Calculated properties

According to r2SCAN+rVV10, a shorted capacitor of polar (Pca21) Hf0.5Zr0.5O2 (001) between W(110) electrodes (8 cation planes thick, ordered alloy, at -2% biaxial strain, bcc W strained to fit the film, abrupt single-domain model, polarization counted from cubic fluorite, planes counted from the interface that the polarization points away from) (remark: not checked against measurements) has a DOS at the Fermi level in cation layer 1 of 0.10 per eV per cation, a DOS at the Fermi level in cation layer 2 of 0.0060 per eV per cation, a DOS at the Fermi level in cation layer 3 of 0.00031 per eV per cation, a DOS at the Fermi level in cation layer 4 of 2e-05 per eV per cation, a DOS at the Fermi level in cation layer 5 of 4.2e-05 per eV per cation and a DOS at the Fermi level in cation layer 6 of 0.00049 per eV per cation.
At the r2SCAN+rVV10 level, a polar Pca2_1 Hf₀.₅Zr₀.₅O₂(111) slab between the (0001) faces of two ruthenium electrodes shorted together (6 cation planes thick, ordered alloy, hcp Ru strained to fit the film, abrupt single-domain model, polarization counted from cubic fluorite, with 1/2 F added for each outermost cation at its top interface, polarized away from the top interface, planes counted from the interface that the polarization points away from) (remark: not checked against measurements) shows a DOS at the Fermi level in cation layer 1 of 0.021 per eV per cation, a DOS at the Fermi level in cation layer 2 of 0.0010 per eV per cation, a DOS at the Fermi level in cation layer 3 of 6.4e-05 per eV per cation, a DOS at the Fermi level in cation layer 4 of 0.00032 per eV per cation, a DOS at the Fermi level in cation layer 5 of 0.0061 per eV per cation and a DOS at the Fermi level in cation layer 6 of 0.13 per eV per cation.
According to r2SCAN+rVV10, a polar tetragonal (P4mm) PbTiO₃(001) slab between the (001) faces of two short-circuited silver electrodes (17 cation planes thick, ending in PbO, fcc Ag strained to fit the film, abrupt single-domain model, planes counted from the interface that the polarization points away from) (remark: not checked against measurements; the electrode is strained by up to 5.0%) has a DOS at the Fermi level in cation layer 1 of 0.069 per eV per cation, a DOS at the Fermi level in cation layer 2 of 0.017 per eV per cation, a DOS at the Fermi level in cation layer 3 of 0.0023 per eV per cation, a DOS at the Fermi level in cation layer 4 of 0.00086 per eV per cation, a DOS at the Fermi level in cation layer 5 of 0.00015 per eV per cation and a DOS at the Fermi level in cation layer 6 of 6.3e-05 per eV per cation.
At the r2SCAN+rVV10 level, a shorted parallel-plate capacitor made of (0001)-oriented WZ Al₀.₆₇Sc₀.₃₃N and (111)-oriented, titanium-terminated TiN electrodes (8 cation planes thick, ordered alloy with zigzag chains of the rarer cation, rock-salt TiN strained to fit the film, single domain, with 1/3 N added for each outermost cation at its top interface, polarized away from the top interface, planes counted from the interface that the polarization points away from) (remark: not checked against measurements; the electrode is strained by up to 5.6%; an interface reacted) shows a DOS at the Fermi level in cation layer 1 of 0.027 per eV per cation, a DOS at the Fermi level in cation layer 2 of 0.0067 per eV per cation, a DOS at the Fermi level in cation layer 3 of 0.0015 per eV per cation, a DOS at the Fermi level in cation layer 4 of 0.00021 per eV per cation, a DOS at the Fermi level in cation layer 5 of 0.00023 per eV per cation and a DOS at the Fermi level in cation layer 6 of 0.0013 per eV per cation.
At the r2SCAN+rVV10 level, a shorted capacitor of tetragonal (P4mm) PbTiO3 (001) between VN(001) electrodes (17 cation planes thick, ending in PbO, rock-salt VN strained to fit the film, abrupt single-domain model, planes counted from the interface that the polarization points away from) (remark: not checked against measurements; the electrode is strained by up to 5.3%) shows a DOS at the Fermi level in cation layer 1 of 0.083 per eV per cation, a DOS at the Fermi level in cation layer 2 of 0.25 per eV per cation, a DOS at the Fermi level in cation layer 3 of 0.0072 per eV per cation, a DOS at the Fermi level in cation layer 4 of 0.27 per eV per cation, a DOS at the Fermi level in cation layer 5 of 0.0023 per eV per cation and a DOS at the Fermi level in cation layer 6 of 0.18 per eV per cation.
At the r2SCAN+rVV10 level, a shorted capacitor of wurtzite AlN (0001) between W-ended WN(0001) electrodes (8 cation planes thick, NiAs-type WN strained to fit the film, abrupt single-domain model, planes counted from the interface that the polarization points away from) (remark: not checked against measurements) shows a DOS at the Fermi level in cation layer 1 of 0.012 per eV per cation, a DOS at the Fermi level in cation layer 2 of 0.0010 per eV per cation, a DOS at the Fermi level in cation layer 3 of 0.00011 per eV per cation, a DOS at the Fermi level in cation layer 4 of 1.7e-05 per eV per cation, a DOS at the Fermi level in cation layer 5 of 9.6e-05 per eV per cation and a DOS at the Fermi level in cation layer 6 of 0.00064 per eV per cation.
At the r2SCAN+rVV10 level, a shorted parallel-plate capacitor made of (0001)-oriented WZ ZnO and (111)-oriented, nitrogen-terminated TaN electrodes (8 cation planes thick, rock-salt TaN strained to fit the film, abrupt single-domain model, planes counted from the interface that the polarization points away from) (remark: not checked against measurements; an electrode reconstructed) shows a DOS at the Fermi level in cation layer 1 of 0.0077 per eV per cation, a DOS at the Fermi level in cation layer 2 of 0.0067 per eV per cation, a DOS at the Fermi level in cation layer 3 of 0.0071 per eV per cation, a DOS at the Fermi level in cation layer 4 of 0.0060 per eV per cation, a DOS at the Fermi level in cation layer 5 of 0.0041 per eV per cation and a DOS at the Fermi level in cation layer 6 of 0.0028 per eV per cation.
At the r2SCAN+rVV10 level, an IrAl(001)/KNbO₃(001)/IrAl(001) capacitor (P4mm film, Ir-terminated electrodes) under short-circuit boundary conditions (17 cation planes thick, ending in KO, CsCl-type IrAl strained to fit the film, abrupt single-domain model, planes counted from the interface that the polarization points away from) (remark: not checked against measurements; the electrode is strained by up to 6.1%) shows a DOS at the Fermi level in cation layer 1 of 0.16 per eV per cation, a DOS at the Fermi level in cation layer 2 of 0.021 per eV per cation, a DOS at the Fermi level in cation layer 3 of 0.00073 per eV per cation, a DOS at the Fermi level in cation layer 4 of 0.0016 per eV per cation, a DOS at the Fermi level in cation layer 5 of 2.4e-05 per eV per cation and a DOS at the Fermi level in cation layer 6 of 0.00025 per eV per cation.
At the r2SCAN+rVV10 level, a shorted capacitor of wurtzite Al0.75Sc0.25N (0001) between Hf(0001) electrodes (8 cation planes thick, ordered alloy with zigzag chains of the rarer cation, hcp Hf strained to fit the film, single domain, planes counted from the interface that the polarization points away from) (remark: not checked against measurements; an interface reacted) shows a DOS at the Fermi level in cation layer 1 of 0.17 per eV per cation, a DOS at the Fermi level in cation layer 2 of 0.035 per eV per cation, a DOS at the Fermi level in cation layer 3 of 0.0038 per eV per cation, a DOS at the Fermi level in cation layer 4 of 0.00073 per eV per cation, a DOS at the Fermi level in cation layer 5 of 0.00032 per eV per cation and a DOS at the Fermi level in cation layer 6 of 0.0015 per eV per cation.
At the r2SCAN+rVV10 level, FE Hf₀.₅Zr₀.₅O₂(001) (Pca2_1) between Si-terminated CoSi₂(001) plates with no voltage across them (4 cation planes thick, ordered alloy, fluorite-type CoSi2 strained to fit the film, abrupt single-domain model, polarization counted from cubic fluorite, planes counted from the interface that the polarization points away from) (remark: not checked against measurements; the electrode is strained by up to 5.1%) shows a DOS at the Fermi level in cation layer 1 of 0.052 per eV per cation, a DOS at the Fermi level in cation layer 2 of 0.0062 per eV per cation, a DOS at the Fermi level in cation layer 3 of 0.0051 per eV per cation and a DOS at the Fermi level in cation layer 4 of 0.14 per eV per cation.
According to r2SCAN+rVV10, a wurtzite AlN(0001) thin film sandwiched between MoSi₂(110) electrodes under short-circuit conditions (8 cation planes thick, tetragonal MoSi2 strained to fit the film, abrupt single-domain model, polarized from bottom to top, with one N moved from the film's outermost layer into the electrode at the bottom interface, one per 75 Å², neutral cell, planes counted from the interface that the polarization points away from) (remark: not checked against measurements; an electrode reconstructed) has a DOS at the Fermi level in cation layer 1 of 0.0050 per eV per cation, a DOS at the Fermi level in cation layer 2 of 0.00027 per eV per cation, a DOS at the Fermi level in cation layer 3 of 2.7e-05 per eV per cation, a DOS at the Fermi level in cation layer 4 of 1e-05 per eV per cation, a DOS at the Fermi level in cation layer 5 of 4.6e-05 per eV per cation and a DOS at the Fermi level in cation layer 6 of 0.00060 per eV per cation.
At the r2SCAN+rVV10 level, a polar Pca2_1 HfO₂(001) slab between the (110) faces of two tantalum electrodes shorted together (8 cation planes thick, bcc Ta strained to fit the film, abrupt single-domain model, polarization counted from cubic fluorite, planes counted from the interface that the polarization points away from) (remark: not checked against measurements) shows a DOS at the Fermi level in cation layer 1 of 0.13 per eV per cation, a DOS at the Fermi level in cation layer 2 of 0.0056 per eV per cation, a DOS at the Fermi level in cation layer 3 of 0.00054 per eV per cation, a DOS at the Fermi level in cation layer 4 of 4.6e-05 per eV per cation, a DOS at the Fermi level in cation layer 5 of 7.9e-05 per eV per cation and a DOS at the Fermi level in cation layer 6 of 0.0011 per eV per cation.